First-principles data

intermetallic MnFe2Al4 in R-3m / DFT-r2SCAN / volume: 14.0 Å³ per atom